Computed values

Q: What does transition-state theory on r2SCAN+rVV10 give for the reaction [C4H10O3P]H* + MoO2Cl2 → [C4H10O3P]MoOCl2(OH)* at a full inhibitor layer of butylphosphonic acid (bound by BuPO3H2 → PC4H10O3* + ½ H2; 5.4 per nm²) on bare W(110) surface (at a gas pressure of 10 Pa, in a 1.48 nm² simulation cell) (remark: not checked against measurements; with estimated vibrations)?
A: The decadic logarithm of the reverse reaction rate constant, k in s⁻¹, at 400 °C is 10.6.